Calculated properties

Task: estimate the hybrid DFT (HSE06) result for C substituting for As in Al3BP3As (space group Pmm2) (1 in 4) (remark: doubtful: it includes the strain energy of another functional's geometry).
Answer: ΔE_sub 1.9 eV

Task: estimate the hybrid DFT (HSE06) result for Cl_O (next to 1 Mg and 2 Ni) in Mg2Ni3O8 (magnesium nickel oxide) (space group C2/m) (1 in 16) (remark: doubtful: it includes the strain energy of another functional's geometry).
Answer: ΔE_sub 1.2 eV

Q: What does DFT-PBEsol give for O_N (site 3 of 6) in Nb6WCN6 (space group Cm) (1 in 12)?
A: The ΔE_sub is -1.0 eV.

Q: What does rev-vdW-DF2 give for Lu substituting for Hf in HfZr3STe7 (space group P3m1) (1 in 4) (remark: doubtful: it includes the strain energy of another functional's geometry)?
A: The ΔE_sub is -0.5 eV.

Q: What does SevenNet-l3i5 (machine-learned potential) give for Cl_S in Pb3SSe2 (space group C2/c) (1 in 6)?
A: The ΔE_sub is -0.8 eV.

Q: What does DFT (r2SCAN) give for W_Sr (5-fold site) in Sr5O4 (strontium oxide) (space group I4/m) (1 in 20)?
A: The ΔE_sub is 5.8 eV.

Q: What does hybrid DFT (HSE06) give for Mn_Rh in Ir-Rh-Pt compound IrRh2Pt (space group P4/mmm) (1 in 16) (remark: doubtful: it includes the strain energy of another functional's geometry)?
A: The ΔE_sub is -1.3 eV.

Q: What does PET-OMat-S (machine-learned potential) give for Ni_Au in Hf-Pt-Au compound Hf4Pt3Au (space group Pm) (1 in 4)?
A: The ΔE_sub is -0.1 eV.

Task: estimate the DFT (LDA) result for Zr_Sc (14-fold site) in Mg-Sc compound Mg5Sc3 (space group Cmmm) (1 in 12) (remark: doubtful: it includes the strain energy of another functional's geometry).
Answer: ΔE_sub 0.3 eV

Q: What does r2SCAN+SOC give for Mo substituting for Nb (site 3 of 5) in Nb14VSn (space group P4/mmm) (1 in 28)?
A: The ΔE_sub is -0.1 eV.

Q: What does PET-MAD-S 1.6 (machine-learned potential) give for Ag substituting for K in KCuBi2S4 (space group P21) (1 in 4)?
A: The ΔE_sub is 3.0 eV.

Task: estimate the DFT (LDA) result for Ga_Si in Ti2CSi MAX phase (1 in 8) (remark: doubtful: it includes the strain energy of another functional's geometry).
Answer: ΔE_sub 0.2 eV

Q: What does hybrid DFT (HSE06) give for Zn substituting for Pt in Pt2Cu3 (space group C2/m) (1 in 12) (remark: doubtful: it includes the strain energy of another functional's geometry)?
A: The ΔE_sub is -0.6 eV.

Q: What does PET-MAD-S 1.6 (machine-learned potential) give for Cd substituting for Hg in Ag2HgSnSe2Te2 (space group Fmm2) (1 in 4)?
A: The ΔE_sub is -0.9 eV.

Q: What does hybrid DFT (HSE06) give for Cl_O in Ca4Bi2O (calcium bismuth oxide) (space group I4/mmm) (1 in 5) (remark: doubtful: it includes the strain energy of another functional's geometry)?
A: The ΔE_sub is 3.5 eV.

Task: estimate the r2SCAN+D3(BJ)-ATM result for Si_Al (next to 6 Cu) in Ti-Cu-Al compound TiCu7Al5 (space group C2) (1 in 10).
Answer: ΔE_sub 0.2 eV